Computed values

Sc3SiSe [P21/m, monoclinic] by r²SCAN -> elastic stiffness C46 -5.5 GPa